Formula; Space group; Theory; Result
Co2OF3; #12; r2SCAN+U; "electron mass (along b) 3.8 m_e; electron mass (at 6° from a) 9.9 m_e"
Li2SeCl6; #148; r2SCAN+rVV10; "electron mass (in the ab plane) 5.5 m_e; electron mass (along c) 2.3 m_e"
LaNbPt2Sn2; #31; r2SCAN meta-GGA; "electron mass (along c) 0.57 m_e; electron mass (along a) 0.92 m_e; electron mass (along b) 5.6 m_e"
YIn(AsO4)2; #119; r2SCAN meta-GGA; "electron mass (in the ab plane) 0.39 m_e; electron mass (along c) 0.36 m_e"